Calculated properties

Compound & System & Method & Remark & Result \\
\hline
amorphous multicomponent oxide with In, Ga and Zn cations in a mole ratio of 1:1:4 & Zn atom (bonded to 4 O; 3.93 Å from the defect) at an O vacancy with one H 4.2 Å away (charge -1; as H on metal; the missing O was bonded to 4 Zn; the metals nearest to the vacant site are Zn at 1.5 Å, Zn at 1.7 Å, In at 2.1 Å, Zn at 2.7 Å and Zn at 3.3 Å) & DFT (r2SCAN) & such values missed their lab check; a learned potential made the glass; it may ionize in a larger cell; metals trap two of the electrons, and in HSE06 such forms are almost never as stable as charge +1 & ⁶⁷Zn quadrupolar coupling constant C_Q 16.7 MHz; η$_Q$ 0.48 \\
pre-reaction complex of the gas-phase protonolysis WOF$_4$ + CH$_3$CH(CH$_3$)OH → WO(CH$_3$CH(CH$_3$)O)F$_3$ + HF & spin-zero state & ωB97X-D3(BJ) & - & S$_{rel}$ (298 K, 1 bar, separated reactants as zero) -159.7 J/(mol K); Hirshfeld partial charge summed over the first reactant's atoms -0.23 e \\
one Cl atom replacing one O atom in amorphous In-Ga oxide (In:Ga atomic ratio 1:2) & on a threefold-coordinated O site with Ga (1.84, 1.88 Å) and In (2.17 Å) neighbors in the pristine host & DD-PBE0 & a learned potential made the glass; not checked against measurements; one site in one model; may include the glass's own relaxation & Fermi level, counted upwards from the conduction band minimum, at which the ion takes two electrons and parts into a neutral O vacancy and a distant ion (charge +1) 0.21 eV \\
Mo(110), with half a layer of O in threefold hollows (2×1) & one impact of a neutral 25 eV Xe atom, incident along the normal, aimed at a point 0.1 Å from the highest Mo atom, on a line that passes 1.77 Å from O 1.1 Å above the top and 1.78 Å from O 1.1 Å above the top, slab at 0 K, depths below the host's highest atom, negative above it & r2SCAN molecular dynamics & one trajectory, not a mean & instantaneous separation r between the projectile and its nearest neighbour at 1.3 fs 3.90 Å; instantaneous separation r between the projectile and its nearest neighbour at 11.6 fs 3.36 Å; instantaneous separation r between the projectile and its nearest neighbour at 22.3 fs 2.84 Å; instantaneous separation r between the projectile and its nearest neighbour at 33.3 fs 2.45 Å; instantaneous separation r between the projectile and its nearest neighbour at 45.2 fs 2.07 Å; instantaneous separation r between the projectile and its nearest neighbour at 51 fs 1.93 Å \\
4H-SiC & Mo at an interstitial site (Mo$_{i}$), 4H polytype, charge +3, spin 3/2, about C3v symmetry, nucleus: Mo with 6 C at 2.11 to 2.32 Å and 6 Si at 2.27 to 2.56 Å, part of the defect and with the most spin & PBEsol on HSE06 geometries & transition-metal guests' couplings missed their lab check; the ground state is unsure; the orbital term is left out, and may be large & isotropic ⁹⁵Mo hyperfine coupling a 30.5 MHz; molybdenum-95 axial hyperfine coupling b (A∥ = a + 2b) -1.71 MHz \\
amorphous In-Ga-Zn oxide (In:Ga:Zn = 2:3:1) & O atom (neighbours Ga at 1.84 Å (which has 5 O), Ga at 1.85 Å (4 O), In at 2.07 Å (6 O)), defect-free, quenched sample 6, 1 eV broadening, energy scale calibrated to ZnO's measured peak & r2SCAN with half a core hole & not checked against measurements; a learned potential made the glass & O K-edge XAS peak cross-section (1st of 2 peaks) 1.18 Mb; O K-edge absorption cross section at the 2nd of 2 peaks 0.85 Mb \\
m-HfO$_2$ & S at the O position neighboring F at an interstitial site (S$_{O}$–F$_{i}$), charge 0, spin 1/2, on the O site with 3 Hf at a mean 2.08 Å, about C1 symmetry, nucleus: S with 3 O at 2.24 to 2.53 Å, 4 Hf at 2.45 to 2.64 Å and 1 F at 2.54 Å, part of the defect and with the most spin & hybrid DFT (HSE06) & this charge is never the stable one; the isotropic part lacks core polarization & ³³S Fermi contact hyperfine coupling 25.8 MHz; uniaxial hyperfine constant (A∥ − a)/2 of sulfur-33 59.1 MHz \\
OH-terminated α-cristobalite SiO$_2$(101) bearing 4.9 single Si–OH groups per square nanometer & N atom (in C8H23N4Ta; bonded to 2 C and Ta) of the adsorbed product of the step O-Ta(NMe2)4* + H → O-Ta(NMe2)3(NMeCH2)* + H2 (earlier: Ta(NMe2)5 binds at O-H and loses NMe2 as HNMe2), surface concentration Γ = 0.61 nm⁻² & PBEsol ΔSCF on r2SCAN+rVV10 geometries & not checked against measurements; the product may have lower forms & N 1s binding energy shift with respect to N bonded to 2 C and Ta in gaseous pentakis(dimethylamido)tantalum, average of 5 such atoms 1.10 eV \\
gaseous GaMe(nPr) & name: methyl(propyl)gallium & binary-encounter-Bethe (BEB) theory on G0W0 levels//ωB97X-D3(BJ) & not checked against measurements & E(σ$_{max}$) for electron-impact ionization 70 eV \\
layered hexagonal (held flat) AlN with Y on 33.3% of the cation sites & clamped to the wurtzite phase's (0001) plane at -1% biaxial strain, one quasi-random Al32Y16N48 cell & HSE06 on r2SCAN+rVV10 geometries & this method missed its lab check & calculated energy band gap (counting any defect levels) 3.0 eV \\
the gas-phase dissociation NbF5(SMe2)⁻ → NbF4(SMe2) + F⁻ & - & ωB97M-V//ωB97X-D3(BJ) & not checked against measurements & dissociation energy at 0 K 3.58 eV \\
silicon vacancy (V_Si) in the vicinity of the Si(111)-Si$_3$N$_4$ interface & 0.7 Å into the Si from interface 1, at a site bonded to 1 N + 3 Si & hybrid DFT (HSE06) & one site in one model; one charge is only metastable; a nearby site is lower; a lower state of another sort isn't counted; this method missed its lab check & vertical trap level E$_T$ − E$_V$(Si) for charge -2 → -1 0.99 eV; relaxation energy after the vertical transition from charge -2 to -1 0.32 eV; ΔQ (-1/-2) 4.5 amu^½ Å \\
Sb diffusion along the Σ11 (113)[1-10] symmetric tilt grain boundary in fcc Rh & - & DFT-PBEsol & the same calculation in r2SCAN missed its lab check & segregation energy referenced to the solute's lowest-energy site in bulk Rh (negative values favor segregation) -0.35 eV \\
CCH$_2$NH$_2$ adsorbed on CoSi$_2$(110) exposing both Co and Si atoms & - & rev-vdW-DF2 & this method missed its lab check & ΔE$_{form}$ with CH$_4$, NH$_3$ and H$_2$ gases as the energy reference 2.02 eV \\
amorphous indium zinc oxide with an atomic In:Zn ratio of 1:2 & Zn atom (bonded to 4 O at 1.95 to 1.98 Å), quenched structure 4, no defects & r2SCAN with semicore states & such values missed their lab check; a learned potential made the glass & ⁶⁷Zn quadrupolar coupling constant C_Q -11.1 MHz \\
In-site-doped InN (P63mc, [Si]/([Si]+[In]) = 6.25%, N_Si = 2.0×10²¹ cm⁻³) & neutral dopants arranged periodically, fixed undoped r2SCAN cell, without spin-orbit interaction & TASK on r2SCAN geometries & the same calculation in HSE06 missed its lab check & E$_F$ − E$_V$ 2.399 eV; blue shift of the absorption edge 2.087 eV; optical effective mass of the conduction electrons 0.571 mₑ; ħω_p 2.20 eV \\
O_i near the interfaces of the Hf$_{0.5}$Zr$_{0.5}$O$_2$/SiO$_2$/Si(001) stack & 6.5 Å into the Si from interface 1, the upper (001) face of Si against SiO2, bonded to 2 Si at charge 0 & TASK & one site in one model; shallow levels aren't counted & most stable charge state over the full Si bandgap 0.00 e \\
corundum (Al$_2$O$_3$) & Zr at the Al position (Zr$_{Al}$), spin state with total moment 1 μB for defect charge 0 and 2 μB for defect charge -1 & HISS & such values missed their lab check & full width at half maximum of the emission band at 0 K for hole capture at charge -1 0.71 eV \\
the gas-phase reaction Mn(CO)5 → Mn(CO)4 + CO & - & a collision-limit estimate on CCSD(T)//PBE0-D3(BJ) & not checked against measurements; a ground state's spin is unsure; a large T1 diagnostic; the program warned about an electronic state; at the collision or kT/h limit & common logarithm of an upper bound on the high-pressure-limit rate constant in s⁻¹ at 200 °C 13.0; common logarithm of an upper bound on the high-pressure-limit rate constant in s⁻¹ at 300 °C 13.1; common logarithm of an upper bound on the high-pressure-limit rate constant in s⁻¹ at 400 °C 13.1 \\
the aqueous cleavage of the Si-O bond of Si(OSiH3)2(O⁻)-OSiH3 (a cluster model of SiO2 in an alkali) by OH⁻ & 3 further explicit waters, etchant at 1 mol/L, associative path & ωB97M-V/SMD//B3LYP-D4 & this method missed its lab check; continuum solvation is poor at so high a charge & E$_{el}$(reactant complex) − E$_{el}$(separated reactants) -47.5 kJ/mol; ΔE$_{el}$(separated reactants → TS1, Si–O formation + H transfer) 4.0 kJ/mol; electronic energy change on forming the intermediate adduct from the isolated reactants -47.6 kJ/mol; E$_{el}$(TS2, Si–O cleavage) − E$_{el}$(separated reactants) -32.4 kJ/mol; ΔE$_{elec}$ of the product complex vs. separated reactants -83.3 kJ/mol \\
Sc/Mo co-substituted Pca2₁ ZrO$_2$ (Sc on 6.25% of cation sites, Mo on 3.12% of cation sites) & stress-free, single Zr$_{29}$Sc$_2$MoO$_{64}$ special quasirandom structure, lowest-barrier path found without constraints for polarization reversal in 32 formula units & r2SCAN+rVV10 & - & transition-state volume per cation 33.99 Å^3; calculated energy band gap (at the transition state) 2.7 eV \\
Si$_2$H$_6$/WSi$_2$(112) adsorption system (tetragonal phase, Si-terminated, 9.6 Si/nm² preadsorbed) & cell cross-section 1.24 nm^2 & optB88-vdW//rev-vdW-DF2 & the same calculation in rev-vdW-DF2 missed its lab check on clean surfaces; the surface itself rearranges & adsorption energy, with more negative values meaning stronger binding -0.71 eV; adsorption energy relative to that on the clean surface (positive = destabilized) -0.24 eV \\
the reaction N(CH3)2* → CH3NCH2* + H* on Si-terminated NbSi2(10-12) precovered with 5.9 N per nm² & 1.53 nm² cell & RPBE//rev-vdW-DF2 & not checked against measurements; the surface itself rearranges; the layer rearranges into a lower form than its reference; the layer has a lower arrangement that the search missed & reaction energy for separately adsorbed reactants and products 0.13 eV \\
gas-phase reaction InCp + PH$_3$ = In(PH$_2$) + CpH & - & ωB97M-V//ωB97X-D3(BJ) & - & quantum tunnelling correction factor at 100 °C from the Eckart model for the highest transition state 3.4; quantum tunnelling correction factor at 200 °C from the Eckart model for the highest transition state 2.1; quantum tunnelling correction factor at 300 °C from the Eckart model for the highest transition state 1.6; quantum tunnelling correction factor at 400 °C from the Eckart model for the highest transition state 1.4 \\